First-principles data

amorphous InGaZnO4 of low density (5.24 g/cm³), O atom (bonded to 1 In and 2 Ga at 1.88 to 2.23 Å), defect-free, quenched sample 1 by r2SCAN with semicore states (remark: such values missed their lab check; a learned potential made the glass) => oxygen-17 quadrupolar coupling C_Q 4.60 MHz